Relaxed structures from a DFT study of interstitial O near the interface of amorphous Al2O3 on amorphous In3GaZn2O8

They can include metastable forms and reference structures, such as a clean host or a free molecule. Learned potentials proposed many of the starting structures, and made any amorphous part.

A periodic cell (Al104Ga20In60O317Zn40), relaxed in HSE06:
541
Lattice="11 11 0 -11 11 0 0 0 26.1985" pbc="T T T"
O -3.461 9.467 0.244
O 0.318 10.049 0.229
O 0.314 21.056 0.213
O 5.394 7.085 0.349
O 7.499 9.427 0.299
In -2.782 3.508 0.406
In -2.766 14.531 0.387
In 2.556 3.723 0.621
O -5.483 7.206 0.633
In 2.579 14.749 0.678
Zn -4.076 11.22 0.789
Zn 6.891 11.21 0.805
Zn -7.404 11.329 0.76
Zn 3.584 11.321 0.773
O -1.778 5.154 1.042
Ga -5.267 5.319 1.05
O -1.789 16.186 0.994
Ga -5.305 16.265 0.981
In 3.408 7.434 1.129
In -1.622 9.081 1.087
O -4.98 14.227 1.105
O 5.976 14.185 1.141
In 3.449 18.468 1.095
O 1.302 18.706 1.134
In -1.624 20.089 1.085
O 1.269 7.699 1.153
O 3.835 5.191 1.408
In 0.084 5.98 1.433
O 3.865 16.225 1.423
In 0.084 17.007 1.415
Zn 0.046 2.401 1.626
Zn 0.056 13.387 1.615
O -1.824 2.252 1.719
O -7.737 9.672 1.748
O -1.818 13.264 1.692
O 3.256 9.65 1.752
O -7.698 13.03 1.904
O 3.29 13.019 1.923
Zn -9.673 9.711 1.954
Zn 1.317 9.712 1.964
O 1.043 3.96 2.276
O 1.036 14.959 2.275
O -1.538 7.477 2.408
O -5.137 11.133 2.416
O 5.837 11.123 2.441
O -1.538 18.479 2.396
O -2.142 10.492 2.585
O 8.857 10.493 2.586
O -10.131 11.788 2.581
O 0.859 11.778 2.587
Zn -2.543 5.718 2.739
In -5.625 13.13 2.738
O -4.498 16.735 2.661
Zn -2.556 16.729 2.705
O -4.484 5.672 2.763
In 5.351 13.127 2.781
O 3.929 7.247 3.148
O -7.102 7.266 3.151
Zn 4.122 5.147 3.406
Zn 4.135 16.182 3.429
Zn -2.127 2.703 3.55
Ga -0.681 11.07 3.526
Ga 10.328 11.079 3.509
Ga -8.641 12.536 3.476
Ga 2.341 12.528 3.486
Zn -2.12 13.706 3.529
O 0.579 6.487 3.62
In -6.753 9.429 3.587
O 0.247 9.428 3.649
In 4.257 9.447 3.583
O 0.566 17.489 3.603
O 0.246 20.43 3.636
O -3.834 12.956 3.936
O -1.558 4.487 4.036
O 7.156 12.955 3.954
O -1.576 15.5 4.001
Ga -0.791 7.721 4.116
O -6.245 14.492 4.144
Ga -0.803 18.72 4.108
O -4.871 8.934 4.196
O 6.134 8.927 4.178
In -3.747 10.7 4.151
In 7.256 10.697 4.162
O 4.733 14.507 4.187
In 0.653 4.418 4.315
Zn 2.328 7.082 4.311
O -7.476 11.335 4.288
O 3.514 11.337 4.3
In 0.645 15.426 4.309
Zn 2.306 18.09 4.299
O -0.965 1.47 4.621
In -4.563 6.909 4.595
In 6.415 6.901 4.565
O -0.966 12.482 4.613
O 2.682 5.247 4.83
O 2.664 16.258 4.836
O 1.777 2.569 4.89
O 1.769 13.573 4.89
O -2.456 7.141 5.001
O -2.473 18.137 4.985
O -8.072 8.689 5.235
O 2.944 8.686 5.227
Zn 1.187 9.476 5.397
Zn 1.17 20.477 5.395
O -2.177 10.175 5.588
O 8.816 10.168 5.599
In -4.698 13.877 5.601
In 6.311 13.884 5.623
O -4.158 15.996 5.649
O -4.136 4.995 5.686
O -0.162 8.09 5.898
O -0.175 19.087 5.887
Zn -6.674 11.513 6.043
O -4.651 11.502 5.991
O 6.343 11.485 5.996
In -2.053 15.981 6.041
In -2.032 4.967 6.069
Zn 4.325 11.505 6.053
In 3.118 14.877 6.222
In 3.092 3.894 6.255
O 0.126 4.852 6.291
O -5.838 6.935 6.266
O 5.162 6.94 6.257
O 0.092 15.858 6.272
Zn 1.16 1.587 6.531
In 9.158 12.04 6.495
In -1.854 12.053 6.483
Zn 1.16 12.588 6.532
O -6.493 13.403 6.601
O 4.519 13.388 6.614
O -2.899 13.954 6.742
O -2.887 2.94 6.755
In -2.114 8.406 6.835
In -2.13 19.399 6.83
O -9.854 10.652 6.876
O 1.164 10.653 6.876
Zn 0.372 6.572 7.075
In -7.117 8.25 7.119
In 3.892 8.252 7.125
Zn 0.361 17.57 7.066
Zn -5.142 5.468 7.315
Zn -5.147 16.468 7.297
O -0.404 2.042 7.497
O -0.409 13.042 7.488
O -1.651 6.406 7.64
O -6.679 10.281 7.59
O 4.317 10.281 7.604
O -1.67 17.409 7.629
O 2.121 2.811 7.771
O 2.123 13.821 7.754
O 1.786 7.76 7.864
O 1.774 18.757 7.863
O -3.82 8.736 7.961
O 7.172 8.737 7.967
In -4.557 10.752 7.997
In 6.442 10.753 8.006
O 4.159 4.714 8.075
O 4.169 15.706 8.078
Ga 0.932 9.465 8.23
Ga 0.926 20.465 8.233
O -2.638 11.554 8.398
O 8.364 11.551 8.406
In -6.992 13.522 8.703
In 4.003 13.525 8.703
O -0.818 9.135 8.789
In -3.224 13.774 8.844
O -0.823 20.135 8.794
O -4.177 4.815 8.919
O -5.043 12.711 8.926
O 5.959 12.709 8.93
In 7.782 13.77 8.857
O -4.189 15.821 8.904
In 0.365 2.996 9.125
In 0.36 13.997 9.113
O -6.625 8.016 9.21
O 4.377 8.014 9.215
Zn -2.374 16.588 9.245
Zn -2.365 5.586 9.254
O -1.565 3.833 9.722
O -1.575 14.834 9.709
Zn 2.254 7.511 9.82
O -9.168 9.635 9.839
O 1.833 9.632 9.84
Zn 2.251 18.51 9.816
In -4.447 8.135 9.859
In 6.55 8.135 9.864
In -7.03 10.079 9.851
In 3.967 10.082 9.863
In 4.793 5.219 10.038
O -7.701 12.032 9.966
O 3.289 12.039 9.972
In 4.795 16.209 10.044
O -4.919 10.161 10.164
O 6.077 10.162 10.177
In -1.738 11.09 10.194
In 9.272 11.087 10.196
O -0.104 1.289 10.338
Ga -0.868 8.06 10.344
O -0.11 12.288 10.323
Ga -0.87 19.056 10.346
O 1.791 3.78 10.402
O -2.513 7.196 10.404
O 1.79 14.765 10.391
O -2.515 18.192 10.405
O 0.502 6.914 10.631
O 0.502 17.912 10.628
Zn -9.443 11.441 10.672
Zn 1.541 11.431 10.666
O -6.409 14.266 10.706
O 4.591 14.259 10.709
Zn -5.055 12.649 10.927
Zn 5.95 12.647 10.927
O -3.037 12.68 10.886
O 7.973 12.68 10.895
O 3.187 17.323 11.045
O 3.186 6.326 11.051
O -5.014 6.509 11.129
O 5.984 6.51 11.13
O -1.172 9.518 11.523
O -1.178 20.515 11.524
Ga -8.033 13.848 11.585
Ga 2.96 13.817 11.571
In 1.393 16.335 11.844
In -1.792 2.972 11.9
In 1.39 5.347 11.857
In -1.807 13.976 11.891
O -7.282 9.536 12.014
O 3.72 9.527 12.022
Zn -3.159 6.421 12.156
Zn -3.163 17.422 12.16
In -6.535 7.482 12.289
In 4.465 7.473 12.302
O 2.099 12.344 12.305
O -8.889 12.371 12.308
O -0.159 3.991 12.447
O -0.175 15.002 12.425
O -3.038 4.562 12.635
O -3.069 15.555 12.619
O -4.788 8.54 12.722
O 6.211 8.531 12.736
O -5.652 12.222 12.693
O 5.352 12.216 12.689
Zn -5.489 10.331 12.8
Zn 5.522 10.327 12.797
O 2.892 15.146 12.839
O 2.903 4.17 12.859
O -0.953 1.428 13.327
Ga -1.081 8.974 13.31
O -0.973 12.41 13.303
Ga -1.091 19.979 13.311
O -2.315 7.597 13.506
O -2.317 18.595 13.511
Ga 0.867 1.476 13.619
Ga 0.846 12.443 13.607
O 0.623 8.4 13.749
In 2.47 9.449 13.679
In -8.538 9.456 13.668
O 0.617 19.407 13.744
O 0.854 5.702 13.989
O 3.408 7.523 14.027
O 0.859 16.694 13.985
O 3.397 18.534 14.007
Al -0.047 15.227 14.149
Al -0.041 4.233 14.171
Ga -5.101 13.041 14.214
Ga 5.915 13.033 14.206
O 5.681 14.878 14.245
Al -3.486 4.213 14.302
O -5.333 14.883 14.268
Al -3.492 15.216 14.297
Zn 3.834 4.487 14.417
O -3.293 13.416 14.449
Zn 3.844 15.456 14.383
O 7.722 13.418 14.455
In -3.882 8.514 14.596
In 7.115 8.515 14.608
O -9.62 10.987 14.575
O 1.361 10.964 14.581
O -4.649 10.459 14.68
O 6.379 10.475 14.672
O 0.949 13.899 14.723
O 0.969 2.92 14.757
O -1.571 9.941 14.832
O 9.429 9.951 14.829
Al 0.738 18.101 14.943
Al 0.75 7.101 14.958
O -1.555 15.492 15.037
O -1.533 4.486 15.091
In -1.856 12.085 15.207
In 9.165 12.097 15.225
O -3.714 5.686 15.377
O -3.722 16.698 15.37
O -7.943 9.381 15.733
O 3.063 9.379 15.744
O -0.795 7.26 15.864
Al -7.371 7.629 15.853
Al 3.635 7.633 15.881
O -5.381 7.672 15.941
O -5.746 12.571 15.939
O 5.264 12.576 15.927
O 4.045 16.77 15.904
Al -2.027 16.971 15.948
O -0.802 18.267 15.858
O 4.054 5.78 15.955
Al -2.027 5.976 15.975
O 5.619 7.679 15.963
O 1.921 6.881 16.223
O 1.912 17.873 16.205
O 3.025 3.554 16.331
Al -1.232 8.965 16.309
Al -9.166 10.547 16.282
Al 1.825 10.53 16.295
Al -4.849 11.059 16.3
Al 6.174 11.076 16.293
O 3.02 14.53 16.27
Al -1.238 19.976 16.306
Al -5.24 5.852 16.395
Al 5.776 5.862 16.421
Al 1.247 2.677 16.521
Al 1.23 13.649 16.483
O -2.922 8.467 16.618
O 8.073 8.486 16.621
O -0.589 2.095 16.692
O -0.603 13.068 16.661
Al 2.377 16.193 16.695
Al 2.403 5.23 16.776
O -3.164 11.399 16.78
O 7.85 11.428 16.793
O -8.941 12.169 16.903
O 2.056 12.16 16.881
O 0.285 20.743 16.934
O 0.29 9.705 16.96
Al -6.441 13.873 16.971
Al 4.544 13.865 16.954
O 0.656 15.319 17.02
O 0.682 4.346 17.09
O -5.249 15.184 17.236
O 5.731 15.183 17.224
Al -1.219 3.606 17.391
O -5.51 9.836 17.384
O 5.507 9.859 17.365
Al -1.21 14.586 17.368
Al -4.468 8.27 17.483
Al 6.528 8.292 17.496
O -2.095 16.167 17.524
O -2.099 5.193 17.566
O -2.944 13.882 17.792
O 8.051 13.916 17.819
O -7.166 7.751 17.856
O 3.862 7.771 17.924
O -4.386 6.41 17.959
O -4.367 17.411 17.98
Al -3.741 4.479 18.109
Al -3.707 15.456 18.1
O -8.415 10.277 18.213
O 2.568 10.28 18.199
Al -6.928 9.405 18.326
Al 4.089 9.454 18.329
Al -3.081 12.233 18.332
Al 7.912 12.263 18.349
O 4.197 13.036 18.446
O 2.538 16.312 18.447
O 2.558 5.359 18.536
O -6.773 13.042 18.467
Al 0.859 9.618 18.703
Al -8.45 12.161 18.729
Al 2.536 12.162 18.721
Al 0.822 20.65 18.671
O 1.424 13.595 18.808
O 1.446 2.609 18.852
Al 2.681 17.975 18.942
Al 1.09 4.408 19.094
Al 2.8 7 19.11
O -4.525 11.582 19.138
Al 1.093 15.386 19.075
O -0.8 3.519 19.186
O -4.195 8.545 19.235
O 6.805 8.57 19.241
O 6.464 11.667 19.16
O -0.795 14.513 19.16
O 1.31 19.028 19.151
O 1.382 8.02 19.276
O -0.822 9.096 19.304
O -0.86 20.125 19.272
O -1.675 11.899 19.354
O 9.324 11.913 19.366
O 0.036 16.782 19.427
Al -0.116 1.88 19.541
O 0.022 5.777 19.488
Al -0.119 12.872 19.527
O -10.214 11.238 19.56
O 0.771 11.226 19.57
Al -3.802 6.822 19.694
Al -3.802 17.863 19.692
O -3.45 15.702 19.848
O -3.525 4.786 19.862
Al -1.601 5.068 19.937
Al -1.564 16.06 19.929
Al -0.352 18.465 19.894
Al -0.329 7.457 19.953
O 4.512 9.603 20.046
Al -5.892 12.531 19.959
Al 5.058 12.582 19.967
O -2.087 17.827 20.015
O -2.091 6.843 20.055
O -6.498 9.372 20.121
Al -4.636 9.995 20.267
Al 6.302 10.012 20.275
Al -1.52 10.375 20.258
Al 9.433 10.377 20.253
O -7.638 11.907 20.4
O 3.305 11.988 20.432
O 3.391 17.809 20.546
O 3.507 6.734 20.727
O 6.026 6.336 20.915
O -5.108 6.422 20.857
O -4.946 13.76 20.917
O 1.81 15.349 20.908
O 1.801 4.359 20.974
O -3.041 10.217 21.047
O 7.92 10.221 21.045
O 5.872 13.905 20.96
O 0.415 1.923 21.286
Al -6.211 7.799 21.273
O 0.406 12.946 21.268
Al -4.73 15.556 21.272
Al 6.089 15.686 21.326
Al 3.775 10.537 21.432
O -5.442 11.347 21.372
O 5.566 11.45 21.399
Al -7.225 10.505 21.468
Al -10.087 11.208 21.455
Al 0.926 11.244 21.474
O -1.26 4.645 21.625
Al 3.111 5.313 21.643
O -8.951 9.857 21.553
O 2.051 9.886 21.554
O -1.14 15.655 21.607
Al 2.91 16.531 21.649
O 0.134 18.455 21.607
O 0.142 7.436 21.677
O -0.614 10.441 21.749
O 10.367 10.43 21.729
Al 4.944 7.474 21.811
O -4.859 8.796 21.943
O 6.1 8.838 21.971
Al 1.301 3.125 22.133
Al 1.35 14.124 22.087
O -6.458 15.396 22.118
O 4.323 15.619 22.232
Al -4.453 12.637 22.296
Al 6.458 12.763 22.287
Al 1.657 8.278 22.435
Al 1.667 19.18 22.383
Al -0.055 5.742 22.531
Al 0.093 16.784 22.505
O -7.408 8.294 22.573
Al -3.484 9.585 22.631
Al 7.513 9.61 22.636
O 3.498 8.298 22.678
O -2.8 13.28 22.704
O 8.117 13.311 22.712
O -3.895 4.868 22.849
O -3.746 15.816 22.809
O 1.853 17.332 22.811
Al -2.251 4.118 23.013
O -8.308 13.425 23.028
O 2.733 13.455 23.026
Al -2.118 15.09 22.972
O 1.583 6.434 23.103
O 0.487 4.052 23.337
O -7.061 10.937 23.279
O 3.956 10.946 23.262
O 0.602 15.059 23.339
O 2.757 5.66 23.359
Al -0.623 10.026 23.437
O -10.043 11.417 23.44
O 0.98 11.493 23.424
Al -0.598 21.01 23.421
O -2.071 8.912 23.458
O -3.999 11.08 23.539
Al -6.872 14.347 23.493
Al 4.109 14.434 23.533
O -2.073 19.91 23.452
O 5.215 6.704 23.554
O 7.013 11.083 23.598
O -1.359 5.884 23.747
O -5.441 13.307 23.668
O 5.549 13.412 23.702
O -1.213 16.908 23.739
O 0.702 8.909 23.895
Al -8.406 11.849 23.871
Al 2.627 11.878 23.862
O 0.69 19.812 23.854
O -6.068 6.455 24.125
Al -4.418 16.785 24.129
Al -6.913 7.935 24.209
Al -4.519 5.784 24.251
Al 4.078 7.891 24.267
Al -5.622 10.842 24.318
Al 5.366 10.808 24.322
Al -2.433 12.543 24.279
Al 8.454 12.46 24.259
Al -1.848 7.397 24.415
Al -1.78 18.397 24.398
O -1.729 3.36 24.639
O -1.192 11.322 24.591
O 9.778 11.311 24.57
O -1.647 14.357 24.621
O -3.535 7.154 24.836
O -5.674 9.135 24.806
O 5.314 9.112 24.827
O -3.467 18.113 24.848
Al 0.005 3.804 24.988
Al 0.09 14.809 24.979
O -7.001 14.364 25.279
O 3.976 14.385 25.318
O 2.765 19.073 25.346
Al 0.486 0.58 25.356
O 2.751 7.974 25.381
Al 0.526 11.572 25.351
O -8.688 11.594 25.548
O 2.336 11.552 25.532
O -4.523 15.637 25.473
O -4.433 4.66 25.614
Al 0.948 8.395 25.63
O -3.556 12.805 25.634
Al -5.324 13.579 25.554
Al 5.638 13.56 25.605
Al 0.967 19.411 25.619
O 7.409 12.769 25.67
O -0.803 7.771 25.771
Al -4.527 8.243 25.821
Al 6.497 8.211 25.791
O 5.145 11.747 25.821
O -5.824 11.764 25.832
O -0.789 18.785 25.79
O 0.417 2.293 25.862
O 0.468 13.292 25.863
O 0.967 4.896 25.984
O 1.007 15.919 25.991
